{"compound": "TaFeCo4", "space_group": "F-43m", "system": "on the lattice of HfFeCo4", "method": "LDA", "N(E) within ~0.2 eV of EF [states/eV per atom]": 1.433, "spin polarization ratio near the Fermi energy [%]": -57.82, "largest on-site spin moment [μ_B]": 2.531}
{"compound": "FeSc₂CaO₆", "space_group": "R3̄", "method": "AM05+U+SOC", "N(E) within ~0.2 eV of EF [states/eV per atom]": 0.455, "largest on-site spin moment [μ_B]": 3.861, "maximum absolute local orbital moment [μ_B]": 0.011}
{"compound": "Al₆Ag₂CoRu", "space_group": "P3m1", "system": "biaxially strained by -1.2% in the (101̄0) plane", "method": "r²SCAN", "N(E) within ~0.2 eV of EF [states/eV per atom]": 0.337, "E_strain [meV per atom]": 3.669, "average in-plane stress (tensile positive) [GPa]": -3.122}
{"compound": "Sn₂NiY", "space_group": "Cmcm", "method": "PBEsol", "N(E) within ~0.2 eV of EF [states/eV per atom]": 0.425}
{"compound": "Al₂Ga₂N₃P", "space_group": "Cm", "system": "-1% strain applied along the [001] axis", "method": "optB88-vdW", "N(E) within ~0.2 eV of EF [states/eV per atom]": 0.024}
{"compound": "SrAlBr6", "space_group": "Fm-3m", "method": "HSEsol", "N(E) within ~0.2 eV of EF [states/eV per atom]": 1.015}
{"compound": "CuO", "space_group": "Cmce", "system": "+0.5% strain applied along the [100] axis", "method": "r²SCAN", "N(E) within ~0.2 eV of EF [states/eV per atom]": 0.605, "E_strain [meV per atom]": 0.246, "axial stress under uniaxial loading (tensile positive) [GPa]": 1.255}
{"compound": "Ba2Au4Zn3Ga", "space_group": "P-4m2", "system": "+4.5% biaxial strain in the (001) plane, other dimensions held", "method": "LDA", "N(E) within ~0.2 eV of EF [states/eV per atom]": 0.409}
{"compound": "Ni₅Co", "space_group": "P6̄2m", "method": "r²SCAN", "N(E) within ~0.2 eV of EF [states/eV per atom]": 1.317, "spin polarization ratio near the Fermi energy [%]": -77.93, "polycrystalline shear modulus in the Voigt-Reuss-Hill approximation [GPa]": 87.73, "polycrystalline Young's modulus (Hill) [GPa]": 232.8, "C11 [GPa]": 363.2, "C12 [GPa]": 172.9}
{"compound": "NiSc₃", "space_group": "Cmcm", "method": "BLYP", "N(E) within ~0.2 eV of EF [states/eV per atom]": 1.490}
{"compound": "Ni₄PtFe₃", "space_group": "C2/m", "method": "LDA", "N(E) within ~0.2 eV of EF [states/eV per atom]": 0.910, "spin polarization ratio near the Fermi energy [%]": -44.58, "largest on-site spin moment [μ_B]": 2.614}
{"compound": "Ag₄Co₃Sr₂", "space_group": "Fmmm", "method": "r²SCAN", "remark": "not the ground state", "N(E) within ~0.2 eV of EF [states/eV per atom]": 0.427, "spin polarization ratio near the Fermi energy [%]": -28.73, "largest on-site spin moment [μ_B]": 1.749}